First-principles data

compound; space group; system; functional; remark; result; lab value
gaseous OsCp⁺; -; singlet, cation of: (cyclopentadienyl)osmium; ωB97X-D3(BJ); -; energy of zero-point vibrations 2.336 eV; -
an extra Sc atom in amorphous Si3N4; -; mean over cells' lowest sites; HSE06 on r2SCAN geometries; "not checked against measurements; a learned potential made the glass; the guest binds to a flaw of the glass in some cells; charge or spin leaves the guest in some cells"; (+/0) defect level above the top of the valence band 2.89 eV; -
ditantalum silicide; No. 140; -; RPBE; not checked against measurements; "ballistic conductance per unit area across the (001) plane 0.487 ×10¹⁵ S/m²; ballistic conductance per unit area across the (100) plane 0.404 ×10¹⁵ S/m²; ballistic conductance per unit area across the (110) plane 0.407 ×10¹⁵ S/m²; ballistic conductance per unit area across the (101) plane 0.456 ×10¹⁵ S/m²; ballistic conductance per unit area across the (111) plane 0.457 ×10¹⁵ S/m²; direction-averaged specific Sharvin conductance 0.442 ×10¹⁵ S/m²"; -
cobalt disilicide; -; type A step (close-packed edge, {100}-type riser) between (111) terraces, CaF2 structure, single-trilayer step on unreconstructed (335) vicinal, complete Si/Co/Si terraces of width 11.9 Å, minimum-energy PBEsol edge termination at the center of the chemical potential window, 5-coordinate Si as its least coordinated site, 1 additional Si per edge repeat compared with bulk plus terraces; RPBE on rescaled PBEsol geometries; the same calculation in r2SCAN+rVV10 missed its lab check; "step-edge formation energy per repeat (Δμ at the centre of the window between the elemental limits) 807 meV; step energy per unit length at chemical potentials midway between the pure-element limits 211.8 meV/Å; ledge energy per edge period in equilibrium with a pure cobalt reservoir 1125 meV; ledge energy per edge period in equilibrium with a pure silicon reservoir 489 meV"; -
cubic tricobalt tetraoxide; -; -; RPBE//rev-vdW-DF2; "not checked against measurements; open d shells are described poorly without a U"; formation enthalpy -0.86 eV per atom; formation enthalpy = -910 kJ/mol (cubic, 298 K)
gas-phase dissociative ionization e⁻ + RhCp(CO)(PF3) → Rh(CO)(PF3)⁺ + Cp + 2 e⁻; -; -; ωB97M-V//ωB97X-D3(BJ); not checked against measurements; thermochemical threshold at 0 K 11.35 eV; -
wurtzite gallium(III) nitride; No. 186; Li_Ga, q = -2, defect density 1×10²⁰ cm⁻³, without phonon-carrier scattering, orientational average; r2SCAN + T-matrix and Boltzmann transport; "this method missed its lab check on dopants that give free carriers; the defect's scattering is probably a little low"; LTC at room temperature with the defect modelled solely by changes in interatomic force constants 129 W/m-K; -
hydroxylated α-Al2O3(0001), with 15.3 bridging OH per nm²; -; "surface O atom (bonded to 2 Al, and to Al of the adsorbate; accepting an H bond from O; 0.1 Å above the adsorbate-free surface's top heavy atom) beside the adsorbed product of the step O-SiMe3* + Al2Me6 → O-Al2Me5* + SiMe4 (earlier: SiMe3(NMe2) binds at O-H and loses NMe2 as HNMe2), coverage 0.73 per nm²"; r2SCAN+rVV10; the product may have lower forms; "distance from O to its nearest bonded Al neighbour 1.80 angstrom; maximum O–Al bond length 1.91 angstrom; O–Al bond length to the adsorbate 1.77 angstrom; H···A hydrogen-bond length (accepted from O) 2.29 angstrom"; -
perovskite SrHfO3 with 1 Mg_Hf and 2 Ta_Hf substitutions in 8 formula units; -; most stable configuration found, fully relaxed, P-1 symmetry, pseudocubic a ≤ b ≤ c; PBEsol on r2SCAN+rVV10 geometries; this method missed its lab check; "high-frequency dielectric constant along a 4.49; ε_∞ (E ∥ b) 4.46; ε_∞ along c 4.48"; -
gaseous SnCl4(NMe3); -; name: tetrachloro(trimethylamine)tin; ωB97X-D3(BJ); -; "minimum center–ligand bond length r(Sn–Cl) 2.322 angstrom; maximum Sn–Cl distance (central atom to ligand) 2.331 angstrom; r(Sn-N) 2.364 angstrom; smallest ∠(Cl–Sn–Cl) 94 °; largest chlorine–tin–chlorine bond angle 120 °; smallest angle between Sn–Cl and Sn–N bonds at the same Sn atom 85 °"; -
gas-phase reaction GaMe(NH2)2 → GaMe(NH2) + NH2; -; -; r2SCAN-D4//PBE0-D3(BJ); "not checked against measurements; a structure keeps a stray imaginary mode"; bond dissociation enthalpy at 298 K 357.5 kJ mol⁻¹; -
amorphous oxide with a metal composition of In:Ga:Zn = 4:1:1; -; "Zn atom (bonded to 4 O; to 5 O without the defect; 2.53 Å from the defect) at an O vacancy (charge 0; the missing O was bonded to 1 In, 1 Ga and 2 Zn; nearest metals Ga at 1.6 Å, In at 1.7 Å, Zn at 2.4 Å, Zn at 2.5 Å and Zn at 3.5 Å)"; LAK on r2SCAN geometries; "such values missed their lab check; a learned potential made the glass; the sign means little, as η is near 1"; ⁶⁷Zn quadrupole coupling constant (C_Q) -13.6 MHz; -
gas-phase reaction SiH2Cl2 → SiCl2 + H2; -; -; RPBE//PBE0-D3(BJ); not checked against measurements; molar reaction enthalpy at 298 K 117.5 kJ mol⁻¹; -
C dangling bond back-bonded to three Si atoms near the interface of SiO2 on the polar (0001) and (000-1) faces of 4H-SiC; -; distance from interface 2 1.0 Å, within 4H-SiC, (000-1) C-face in contact with SiO2; DFT-HSE06; "one site in one model; this method missed its lab check"; isotropic C-13 hyperfine coupling of the atom with the most spin at charge state 0 101.3 MHz; -
a rearranged form of fluorinated β-Ga2O3(010), with terminal F and bridging F, after adsorbing 4.4 HF per nm²; -; 1.37 nm² cell; r2SCAN+rVV10; a rebuilt layer, which a real surface needn't reach; number of cleaved back bonds in the supercell 12; -
bixbyite indium sesquioxide; No. 206; (Ti_In–O_i) defect complex, charge 0, spin 1/2, on the In site with 6 O at a mean 2.19 Å, about C1 symmetry, nucleus: In with 6 O at 2.13 to 2.21 Å, 2.15 Å from the atom with the most spin; DFT-HSE06; this charge is never the stable one; "e²Qq/h of ¹¹⁵In 186 MHz; quadrupole asymmetry parameter 0.13; Voronoi spin population of the atom -0.005 electrons; N_s↑ − N_s↓ in the atom's PAW sphere -0.002 electrons; p-orbital spin population in the atom's PAW sphere -0.003 electrons"; -
a-Si3N4 surface bearing 4.3 NH2 groups and 4.3 NH groups per nm²; -; reaction N-H* + AlCl3 → N-AlCl2* + HCl, surface cell area 1.16 nm²; HSE06-D3(BJ)//r2SCAN+rVV10; "r2SCAN+rVV10 missed its lab check on barriers; its edge-sharing tetrahedra may be unusually reactive; one patch of a glass that a learned potential made; the slab has a lower form"; "barrier height measured from the adsorbed state 1.12 eV; transition-state level, with the zero of energy at the separated reactants -1.62 eV"; -
the gas-phase dissociation ZrCp2Me2 → ZrCpMe2 + Cp; -; -; PBE0-D3(BJ)//ωB97X-D3(BJ); not checked against measurements; BDE(0 K) 4.22 eV; -
elementary step CH3C(CH3)NH* + * → CH3C(CH3)N* + H* on Mo(110); -; -; rev-vdW-DF2; not checked against measurements; reaction energy at infinite separation of the adsorbed species -1.07 eV; -
O vacancy with 2 added H atoms near the amorphous Al2O3/amorphous SiO2 interface; -; d_int = 1.2 Å (in a-Al2O3, from interface #1); DFT-HSE06; "one site in one model; the passivant doesn't stay bonded at the defect"; "total spin magnetization in charge state +3 1 Bohr magnetons; largest Hirshfeld atomic magnetic moment, on Al, in charge state +3 0.31 Bohr magnetons"; -
hydroxylated monoclinic HfO2(-111), with 2.3 terminal OH and 2.3 bridging OH per nm²; -; "Hf atom (in Cl3Hf; bonded to 3 Cl, and to 3 O of the surface) of reacted HfCl4 (split into Cl3Hf (on Hf and O) and Cl (on Hf)), coverage 0.76 per nm²"; PBEsol ΔSCF on r2SCAN+rVV10 geometries; "its lab check passed, but had no case like this; other products may be lower; less sure for a transition metal in a compound"; Hf 4f7/2 binding energy shift relative to the substrate peak 0.55 eV; -
gaseous Si(iPr)Cl3; -; name: trichloro(isopropyl)silane; r2SCAN-D4//ωB97X-D3(BJ); not checked against measurements; "first vertical ionization energy 10.19 eV; IE_ad 9.38 eV; anion VDE 2.48 eV"; -
SiH2(NEt2)2 adsorbed on Si(100)-(2×1), with one Cl on each dimer atom; -; molecular adsorbate, areal density 0.42 nm⁻²; r2SCAN+rVV10; -; shortest non-bonded adsorbate H to surface Cl distance 2.85 angstrom; -
trisilylamine adsorbed on bare NiSi(010), in the setting Pnma, whose b is the shortest axis; -; molecular adsorbate, areal density 0.89 nm⁻²; rev-vdW-DF2; "may include a relaxation of the slab itself; partly dissociated, with a bond stretched by over 18%; the thin slab distorts; the surface is metastable, as it has a lower form; at best metastable, as a reacted form is lower in r2SCAN+rVV10"; shortest bond from adsorbate Si to surface Ni 2.23 angstrom; -
perovskite BaTiO3 with 7 Hf for Ti in 8 formula units; -; one quasi-random cell, stress-free, space group Pm-3m, pseudocubic axes a ≤ b ≤ c; r2SCAN+rVV10; this method missed its lab check; "soft-mode frequency ω_s in the a direction 62 cm⁻¹; soft-mode wavenumber along b 62 cm⁻¹; ω_soft (E ∥ c) 62 cm⁻¹; soft-mode fraction of the ionic dielectric constant along a 0.72; b-axis soft-mode contribution normalized to the b-axis ionic dielectric constant 0.72; soft-mode fraction of the ionic dielectric constant along c 0.72"; -
thermal ALD of Ir on Ir(111) from Ir(Me-amd)(CO)2, then chd; -; doses: 10 Pa for 2 s then 100 Pa for 10 s, with 5 s purges, Me-amd: N,N'-dimethylacetamidinate, chd: 1,3-cyclohexadiene; a mean-field microkinetic model on rev-vdW-DF2 (worse than guessing on published processes); "this model missed its lab check; the model has no sink for the precursor's carbon, so any that stays limits growth; by-products leave only because the model's crowding weakens their binding; self-limited growth, with solid C favoured; growth that counts as self-limited may still rise with the dose"; net Ir deposition per ALD cycle at 200 °C 0.89 atoms/nm²; -
first transition state in the aqueous cleavage of the Si-O bond of Si(CH3)(OH)2-OSiH3 (a cluster model of a low-k organosilicate) by HO2⁻ (keeping its O-O bond); -; "3 further explicit waters, etchant at 1 mol/L, associative path; at this point: Si-O forms"; B3LYP-D4/C-PCM; -; "Si–O(leaving group) distance 1.692 angstrom; imaginary frequency magnitude 107 cm⁻¹; Si-O distance (forming bond) 2.371 angstrom; angle θ between the incipient bond and the bond to the leaving group (LG) 176 °"; -
dried non-crystalline SiO2 featuring exposed, strained Si sites and free OH groups at an areal density of 1.4 nm⁻²; -; butanethiol adsorbed, surface cell area 1.45 nm²; transition-state theory on HSE06-D3(BJ)//r2SCAN+rVV10; "not checked against measurements; one patch of a glass that a learned potential made; the slab has a lower form"; "activation energy for molecular desorption from the Arrhenius equation at 250 °C 1.15 eV; log10 of the molecular desorption rate constant in s⁻¹ at 150 °C 4.5; log10 of the molecular desorption rate constant in s⁻¹ at 250 °C 7.2; log10 of the molecular desorption rate constant in s⁻¹ at 350 °C 8.9; log10 of the molecular desorption rate constant in s⁻¹ at 450 °C 10.2"; -
gaseous MgF2; -; name: magnesium difluoride; ωB97M-V//ωB97X-D3(BJ); not checked against measurements; "vertical EA 0.29 eV; electron affinity E(optimized neutral) − E(optimized anion) 0.60 eV; anion VDE 1.21 eV"; -
a free-standing (001) film of 4 cation layers cut from monoclinic (P21/c) ZrO2; -; bare; HSE06 on r2SCAN+rVV10 geometries; "not checked against measurements; the k-mesh can miss a band edge"; bulk-referenced electron affinity (average of the two surfaces) 3.13 eV; -
N vacancy near the interface of SiO2 on the polar faces of GaN; -; interface 1: Ga-polar GaN(0001) against SiO2, site 1.3 Å into GaN with 4 Ga neighbours; TASK; "one site in one model; shallow levels aren't counted; the defect moves or rebonds away from this site; includes a wider rearrangement of the stack"; "lowest-energy charge state with the Fermi level at the GaN valence band edge 3 e; stable charge state at the CBM of GaN -1 e"; -
amorphous In-Ga-Zn oxide (In:Ga:Zn = 3:1:2); -; "Zn atom (bonded to 3 O; to 4 O without the defect; 1.93 Å from the defect) at an O vacancy (charge 0; the missing O was bonded to 1 In, 1 Ga and 2 Zn; nearest metals Ga at 1.7 Å, Zn at 1.8 Å, Zn at 1.9 Å, In at 2.6 Å and Ga at 3.3 Å)"; DFT-r2SCAN; "not checked against measurements; a learned potential made the glass; with the core hole its sign may differ"; "ΔE_B(Zn 1s, initial state) with respect to the pristine-film Zn average 0.85 eV; ΔE_B(Zn 1s, initial state) with respect to the same site in the defect-free cell 0.81 eV"; -